Computed values

When the elementary step CH3C(C)CH* + * → CH3C(C)C* + H* on Ru(0001) is calculated with optB88-vdW//rev-vdW-DF2 (remark: not checked against measurements), the ΔE_rxn (species adsorbed separately) is 0.16 eV.
When the reaction Mo(CO)6 → Mo(CO)5* + CO at a full inhibitor layer of bis(dimethylamino)dimethylsilane (bound by SiMe2(NMe2)2 + H* → SiC4H12N* + C2H7N; 1.8 per nm²), less one molecule per cell, on amorphous Al2O3 film surface with an areal OH density of 7.2/nm² (1.11 nm² cell) is calculated with ωB97M-V//r2SCAN+rVV10 (remark: not checked against measurements; one patch of a glass that a learned potential made; the slab has a lower form), the ΔE, separated reactants → adsorbed products is -0.52 eV and the overall energy change of reaction from isolated reactants to isolated products is -0.29 eV.
When the reaction Si2H6* → SiH3SiH2* + H* on Rh(111) precovered with 9.9 Si per nm² (1.01 nm² cell) is calculated with r2SCAN+rVV10//rev-vdW-DF2 (remark: not checked against measurements; the slab's lower magnetic state isn't used), the ΔE_rxn (species adsorbed separately) is -1.42 eV.
When MoOBr3* dissociation to MoOBr2* and Br* on the Mo/N termination of β-Mo2N(001) is calculated with r2SCAN+rVV10//rev-vdW-DF2 (remark: this method puts whole depositions too far uphill), the ΔE_rxn (species adsorbed separately) is 0.16 eV.
We ran r2SCAN+rVV10 on the etch step (*Si)2SiH2 → the surface without it + SiH2(g) (SiH2 leaving; once the site has reacted with 1 H2) on Si(100)-(2×1), with one H on each dimer atom (1.18 nm² cell) (remark: this method missed its lab check on desorption) and found that its reaction energy (products separated) is 4.89 eV.
We ran r2SCAN on r2SCAN+rVV10 geometries on the reaction Si-O + NH3 → Si-NH2 + H-O of one molecule with one Si-O bond in porous OSG low-k dielectric (SiCOH) with Si:CH3 = 3:2 (represented by Si27C18O45H54) (at one 1.64 Å bond picked for a low transition state, with the attacked Si bonded to 3 O and 1 C, and the leaving O to 2 Si at an angle of 128° to the bond) (remark: the same calculation in r2SCAN+rVV10 missed its lab check on reaction energies; the glass is a bond-switching model) and found that its reaction energy ΔE referenced to the isolated molecule and the bare glass, negative if favorable is 0.21 eV.
We ran r2SCAN+rVV10//rev-vdW-DF2 on the reaction Ti(N(CH3)2)3* → Ti(N(CH3)2)2* + N(CH3)2* on Si-terminated C54-TiSi2(111) (remark: this method puts whole depositions too far uphill) and found that its ΔE_rxn (species adsorbed separately) is -0.27 eV.
We ran RPBE//rev-vdW-DF2 on the reaction Rh(C2H5)Cl2* → RhCl2* + C2H5* on Al/Rh-terminated RhAl(110) (remark: this method puts whole depositions too far uphill) and found that its ΔE_rxn (species adsorbed separately) is -0.03 eV.
When the decomposition of surface-bound CO2 to surface-bound CO and O on Ir(111) already carrying 5.8 O adatoms per nm² (1.03 nm² cell) is calculated with r2SCAN+rVV10//rev-vdW-DF2 (remark: not checked against measurements), the ΔE_rxn (species adsorbed separately) is -0.45 eV.
We ran optB88-vdW//rev-vdW-DF2 on the elementary step CH3* + * → CH2* + H* on Mo(110) (remark: not checked against measurements) and found that its ΔE_rxn (species adsorbed separately) is -0.21 eV.
We ran RPBE//rev-vdW-DF2 on the elementary step BCl2* + * → BCl* + Cl* on Co(0001) (remark: not checked against measurements) and found that its ΔE_rxn (species adsorbed separately) is -0.99 eV.
We ran r2SCAN+rVV10//rev-vdW-DF2 on NO* → N* + O* on Al-terminated RuAl(100) (remark: not checked against measurements) and found that its ΔE_rxn (species adsorbed separately) is -1.76 eV.
When the reaction N-H* + MoCl5 → N-MoCl4* + HCl (first ligand exchange) on β-Si3N4(0001) with 6.0 surface NH2 and 6.0 surface NH species per square nanometre (1.50 nm² cell) is calculated with rev-vdW-DF2//r2SCAN+rVV10 (remark: not checked against measurements; other bonds change too), the reaction energy after desorption of the gaseous product, relative to the separated reactants is -1.60 eV.
When CF3CCHC(CF2)O(ads) → CF2CCHC(CF2)O(ads) + F(ads) on Al-terminated θ-phase CuAl2(001) is calculated with optB88-vdW//rev-vdW-DF2 (remark: not checked against measurements), the ΔE_rxn (species adsorbed separately) is -1.44 eV.
When the *Si(CH3)2(OC(CH3)(CHC(CH3)(O))) → *acac + *Si(CH3)2 step on nickel (111) (acac: acetylacetonate) is calculated with RPBE//rev-vdW-DF2 (remark: not checked against measurements), the ΔE_rxn (species adsorbed separately) is 0.15 eV.
When the reaction Ni(iPr-amd)2* → Ni(iPr-amd)* + iPr-amd* on Ni-terminated δ-Ni2Si(100) (axes b < a < c) (iPr-amd: N,N'-diisopropylacetamidinate) is calculated with rev-vdW-DF2 (remark: this method puts whole depositions too far uphill), the ΔE_rxn (species adsorbed separately) is -1.84 eV.
We ran r2SCAN+rVV10//rev-vdW-DF2 on the dissociation of adsorbed SiH3CH2CHCH2 into adsorbed CH2CHCH2 and SiH3 on the Si-terminated CoSi2(111) surface (remark: not checked against measurements) and found that its ΔE_rxn (species adsorbed separately) is -0.94 eV.
When the reaction N-H* + Hf(MeCp)2Me2 → N-Hf(MeCp)Me2* + MeCpH (Hf(MeCp)2Me2 = dimethylbis(methylcyclopentadienyl)hafnium) on AlN(0001) fully covered by NH2 and NH3 in a 3:1 ratio, one per top Al site (1.00 nm² cell) is calculated with HSE06-D3(BJ)//r2SCAN+rVV10 (remark: not checked against measurements; the polar slab has an unscreened field), the ΔE, separated reactants → adsorbed products is -0.58 eV, the overall energy change of reaction from isolated reactants to isolated products is -0.05 eV and the by-product desorption energy is 0.53 eV.
When the elementary step WHCl5* + * → WCl5* + H* on W(110) is calculated with optB88-vdW//rev-vdW-DF2 (remark: this method puts whole depositions too far uphill; a pose with a barely broken bond is lower), the ΔE_rxn (species adsorbed separately) is -1.24 eV.
We ran optB88-vdW//rev-vdW-DF2 on the reaction Ti(CH3)Cl* → TiCl* + CH3* on Al-terminated Al3Ti(110) (remark: this method puts whole depositions too far uphill) and found that its ΔE_rxn (species adsorbed separately) is 0.51 eV.
When CHCHCH* → C2H2* + CH* on Ni/Si-terminated NiSi(111) with 13.0 Si/nm² preadsorbed (1.16 nm² cell) is calculated with optB88-vdW//rev-vdW-DF2 (remark: not checked against measurements), the ΔE_rxn (species adsorbed separately) is 0.28 eV.
We ran rev-vdW-DF2 on the reaction SiH3SiH2* → SiH3* + SiH2* on Co/Si-terminated CoSi(100) precovered with 12.8 Si per nm² (1.17 nm² cell) (remark: not checked against measurements) and found that its ΔE_rxn (species adsorbed separately) is -0.21 eV.
We ran RPBE//rev-vdW-DF2 on Cl atom transfer from adsorbed MoCl4 to the Si-terminated (112) surface of tetragonal MoSi2, leaving MoCl3* (remark: this method puts whole depositions too far uphill) and found that its ΔE_rxn (species adsorbed separately) is -2.29 eV.
We ran r2SCAN+rVV10 on the reaction [C6H5O3P]H* + MoCl5 → [C6H5O3P]MoCl4* + HCl at a full inhibitor layer of phenylphosphonic acid (bound by PhPO3H2 + OH* → PC6H6O3* + H2O; 3.4 per nm²) on amorphous SiO2 film surface with an areal OH density of 4.1/nm² (1.45 nm² cell) (remark: not checked against measurements; a chelated product may be lower; one patch of a glass that a learned potential made; the slab has a lower form) and found that its overall energy change of reaction from isolated reactants to isolated products is 0.84 eV.
We ran r2SCAN on r2SCAN+rVV10 geometries on the reaction Si-O + NH3 → Si-NH2 + H-O of one molecule with one Si-O bond in x = 1.75 composition of a-SiOₓ modeled by Si40O70 (lowest found in a search over such bonds) (remark: the same calculation in r2SCAN+rVV10 missed its lab check on reaction energies; the glass is a bond-switching model) and found that its reaction energy ΔE referenced to the isolated molecule and the bare glass, negative if favorable is 0.00 eV.
When the reaction Ti(NH)Br2* → Ti(HBr)NBr* on N/Ti-terminated TiN(100) is calculated with r2SCAN+rVV10//rev-vdW-DF2 (remark: this method puts whole depositions too far uphill), the ΔE_rxn (species adsorbed separately) is 3.01 eV.
We ran r2SCAN+rVV10 on the reaction Si-C + H2 → Si-H + H-C of one molecule with one Si-C bond in amorphous SiBCN containing 8 atomic percent hydrogen (modeled as Si28B24N54C8H10) (at one 1.82 Å bond picked for a low transition state, with the attacked Si bonded to 3 N and 1 C, and the leaving C to 1 B and 2 Si at angles of 106° and 133° to the bond) (remark: this method missed its lab check on reaction energies; the glass is a bond-switching model; other bonds change too; this glass's gap and easiest reactions may be those of defects; the attacked bond doesn't fully break; counted from a lower form of the glass) and found that its reaction energy ΔE referenced to the isolated molecule and the bare glass, negative if favorable is 0.30 eV.
We ran ωB97M-V//r2SCAN+rVV10 on the reaction C5H13O3Si* + H2 → C5H14O3Si + H* at a full inhibitor layer of trimethoxy(propyl)silane (bound by Si(nPr)(OMe)3 + H* → SiC5H13O2* + CH4O; 2.5 per nm²) on amorphous HfO2 film surface with an areal OH density of 6.7/nm² (1.19 nm² cell) (remark: r2SCAN+rVV10 missed its lab check on layers' densities and losses; one patch of a glass that a learned potential made; the reference surface relaxed to a lower form) and found that its ΔE, separated reactants → adsorbed products is 1.64 eV, its overall energy change of reaction from isolated reactants to isolated products is 2.76 eV and its by-product desorption energy is 1.12 eV.
When the reaction In-O + H2O → In-OH + H-O of one molecule with one In-O bond in In2O3 (amorphous) (mean over 3 typical bonds) is calculated with PBE0-D3(BJ) on r2SCAN+rVV10 geometries (remark: the same calculation in r2SCAN+rVV10 missed its lab check on reaction energies; a learned potential made the glass; the search is unsure in glasses with a metal; many such bonds gave no path; at some sites the attacked bond doesn't fully break; at some sites it includes a lasting rearrangement of the glass), the reaction energy ΔE referenced to the isolated molecule and the bare glass, negative if favorable is 0.53 eV.
We ran rev-vdW-DF2//r2SCAN+rVV10 on the reaction C4H10O3P* + H2 → BuPO3H2 + H* at a full inhibitor layer of butylphosphonic acid (bound by BuPO3H2 + OH* → PC4H10O3* + H2O; 5.6 per nm²) on Cu2O(100) surface bearing 5.6 bridging OH groups per nm², representing the native oxide of copper (1.43 nm² cell) (remark: r2SCAN+rVV10 missed its lab check on layers' densities and losses) and found that its ΔE, separated reactants → adsorbed products is 0.52 eV, its overall energy change of reaction from isolated reactants to isolated products is 1.21 eV and its by-product desorption energy is 0.69 eV.
We ran r2SCAN+rVV10 on the reaction Cl* + H* → HCl(g) (recombinative desorption) at two bonded surface atoms (Si-Cl and C-H) on otherwise H-covered 4H-SiC(11-20) (1.07 nm² cell) (remark: not checked against measurements) and found that its E_rxn to fully separated products is 4.06 eV.
When the reaction B-O + NH3 → B-NH2 + H-O of one molecule with one B-O bond in borosilicate glass (BSG) with 4 B atoms per 15 Si atoms (Si30B8O72 cell) (mean over 3 typical bonds) is calculated with PBE0-D3(BJ) on r2SCAN+rVV10 geometries (remark: the same calculation in r2SCAN+rVV10 missed its lab check on reaction energies; the glass is a bond-switching model), the reaction energy ΔE referenced to the isolated molecule and the bare glass, negative if favorable is 0.24 eV.